BaRh3Pb2 (P6/mmm), neutral Rh vacancy; r2SCAN with the RPA's correction; rhodium vacancy energy E_vac with the random-phase approximation (RPA) correction 0.70 eV